compound, system, method, remark, result
gas-phase reaction Hf(MeCp)2(CH3)2 + Si(OH)2(OSiH3)2 → Hf(OSi(OH)(OSiH3)2)(MeCp)(CH3)2 + MeCpH, second reactant: a molecular model of a geminal silanol; surface modeled: silica; MeCpH: 1-methylcyclopentadiene, transition-state theory with Eckart tunneling on PBE0-D3(BJ)//ωB97X-D3(BJ), "not checked against measurements; part of the path wasn't followed, so the barrier may be higher", log₁₀ of the second-order rate constant (cm³ molecule⁻¹ s⁻¹) in the infinite-pressure limit at 100 °C -22.5; log₁₀ of the second-order rate constant (cm³ molecule⁻¹ s⁻¹) in the infinite-pressure limit at 200 °C -21.5; log₁₀ of the second-order rate constant (cm³ molecule⁻¹ s⁻¹) in the infinite-pressure limit at 300 °C -20.8; log₁₀ of the second-order rate constant (cm³ molecule⁻¹ s⁻¹) in the infinite-pressure limit at 400 °C -20.3
potassium–krypton neutral-atom pair in isolation, "lowest electronic state found, head-on collision, by centre-of-mass energy", scalar-relativistic PBE0, not checked against measurements, closest-approach distance at 1000 eV 0.542 Å; closest-approach distance at 3000 eV 0.3692 Å
wurtzite ZnO with Ca on 25% of the cation sites, "(0001) film at 0% biaxial strain, one quasi-random Zn36Ca12O48 cell", r2SCAN+rVV10, -, ECN of Zn 4.0; average bond length of Zn 1.978 Å; ECN of Ca 4.1; average bond length of Ca 2.221 Å; ECN of O 3.7; average bond length of O 2.011 Å
ring-C5 adsorbed on Ru(10-15), ring-C5: a ring of bare carbon atoms, rev-vdW-DF2, -, nearest surface Ru distance from adsorbate C 1.90 Å; d_max(C-C) within the adsorbate 1.50 Å
excess Na atom in non-crystalline La2O3, "charge +1, mean over cells", DFT-r2SCAN, not checked against measurements; a learned potential made the glass; a lower path may be missing, barrier to diffuse 10 Å from its lowest-energy site 2.72 eV
otherwise H-covered Si(001)-2×1, "reaction Si3H8(g) → Si2H5* + SiH3* (dissociative adsorption) at neighbouring atoms of two dimers in one row (bare Ge and bare Ge), 2.36 nm² cell", r2SCAN+rVV10, -, bond length d_Si–Ge in the reaction product (shorter of two new bonds) 2.37 Å; longer of the two new Si-Ge bond distances in the product 2.40 Å
β-silicon nitride, "gold at an interstitial site, in its lowest form at each charge", DFT-r2SCAN, not checked against measurements, "acceptor ionization energy (0/-) 2.71 eV; shift per unit pressure of the (0/-1) defect level measured from the valence band edge, E_T − E_V 0 meV/GPa; pressure coefficient of the depth of the (0/-1) charge transition level below the conduction band edge 14 meV/GPa"
gaseous RuCl3(NH2), name: amidotrichlororuthenium, r2SCAN-D4//ωB97X-D3(BJ), not checked against measurements, vertical ionisation energy (VIE) 8.56 eV; adiabatic ionisation potential (AIP) 8.48 eV; VEA 1.95 eV